DFT results

Ge–Si bond oxidation in GeH2(SiH3)-SiH3 (SiGe model cluster) by aqueous HO2⁻ (reactants plus 6 explicit H2O, etchant conc. 1 M, multistep oxidative route) was studied in r²SCAN-D4/SMD//B3LYP-D4 (remark: this method missed its lab check), where its ΔG(separated reactants → reactant complex) at 25 °C equals 19.3 kJ mol⁻¹, its G_rel of the 1st TS (forming Si–O bond, 25 °C, zero at separated reactants) equals 34.8 kJ mol⁻¹, its ΔG(INT) vs. separated reactants (bond intact, 25 °C) equals 17.0 kJ mol⁻¹, its Gibbs energy of the second transition state relative to the separated reactants (Ge-O forms, Ge-Si breaks, O-O breaks and H transfer, 25 °C) equals 21.9 kJ/mol and its product-complex free energy at 25 °C, referenced to the free reactants equals -408.6 kJ mol⁻¹.
tetragonal (P42/nmc) ZrO2 doped with Sc on 6.25% of the cation sites, with compensating vacancies on 1.56% and uncompensated vacancies on 3.12% of the O sites (σ = 0, single SQS configuration, Zr30Sc2O61) was studied in GGA-PBEsol (remark: not checked against measurements), where its ⟨ε∞⟩ equals 6.06.